Computed values

According to PBEsol, Ag7 Pt2 (P6̄2m, No. 189) has a density of states within about 0.4 eV of the Fermi energy of 0.381 states/eV per atom.
At the WC level, diamond cubic Sn shows a density of states within about 0.4 eV of the Fermi energy of 0.102 states/eV per atom.
According to r2SCAN, Mn_Hf in ordered Hf₀.₅Zr₀.₅V₂ (F4̄3m, No. 216) (1 in 4) has a density of states within about 0.4 eV of the Fermi energy of 1.569 states/eV per atom, a spin polarization near the Fermi level of -18.24 % and a maximum atom-resolved spin moment of 3.477 Bohr magnetons.
According to r2SCAN, Hf substituting for Ti in Ti2Mo (I4/mmm) (1 in 18) has a density of states within about 0.4 eV of the Fermi energy of 1.346 states/eV per atom.